Simulation summary

Compound, Symmetry, Method, Heat of formation [eV atom⁻¹]
K6BiF12, R-3, r²SCAN, -2.5
Zr2CoGa3, Cm, r²SCAN, -0.5
SrNi2Ga5, Immm, r²SCAN, -0.5
RbWOBr4, C2/m, r2SCAN+U+rVV10, -1.3
SrPtZn2Ge, Imm2, r²SCAN, -0.6
Cu2CdI4, P-42m, r2SCAN+rVV10, -0.4
Ba6RhAu2S, R3, r²SCAN, -0.8
V6MnGe, Pm-3, r²SCAN, -0.2
CsRhGe, P4/nmm, r2SCAN+rVV10, -0.4
Nb5Cr, Cmmm, r²SCAN, 0.1
Ba5Au3, P63/mcm, r²SCAN, -0.6
Gd2MgO2Se2, P42/nmc, r²SCAN, -2.8